Q: What does rev-vdW-DF2 give for an antiparallel bilayer of GaSe-type AlSe on PtSe2 in AbC CbbC stacking (stacking order: bottom → top, anions: uppercase, in-plane lattices: strained to match) (remark: not checked against measurements; sensitive to the choice of valence shells)?
A: The energy relative to AbC AccA stacking is 79.21 meV per unit cell and the distance from the top atomic plane of the lower layer to the bottom atomic plane of the upper layer is 3.800 Å.

Task: estimate the r²SCAN+rVV10 result for a bilayer of GaSe-type Ga2SSe (Se-Ga-Ga-S from the bottom) on PtSe2 midway between AbC AccA and AbC BaaB stacking (sites lettered from the bottom, anions in capitals, strained to a common lattice) (remark: not checked against measurements).
Answer: energy relative to AbC AccA stacking 13.99 meV per unit cell, distance from the top atomic plane of the lower layer to the bottom atomic plane of the upper layer 3.329 Å and potential step ΔV (upper minus lower vacuum) -81.0 mV

Task: estimate the rev-vdW-DF2 result for a bilayer of GaSe-type Ga2SSe (Se-Ga-Ga-S from the bottom) on SnS2 in AbC CbbC stacking (stacking order: bottom → top, anions: uppercase, in-plane lattices: strained to match) (remark: not checked against measurements; sensitive to the choice of valence shells).
Answer: energy relative to AbC AccA stacking 73.33 meV per unit cell and distance from the top atomic plane of the lower layer to the bottom atomic plane of the upper layer 3.755 Å